Computed values

At the r2SCAN+rVV10 level, the reaction O-H* + CrO2Cl2 → O-CrO2Cl* + HCl (first ligand exchange) on low-cristobalite SiO₂(101) with 4.9 single silanol groups per square nanometre (cell cross-section 1.63 nm² parallel to the surface) (remark: not checked against measurements) shows an E_ads of the unreacted molecule (negative = bound) of -0.44 eV, a reaction energy from separated reactants to separated products of -0.04 eV, a reaction energy excluding product desorption (separated reactants to adsorbed products) of -0.25 eV and an energy required to desorb the gaseous product of 0.21 eV.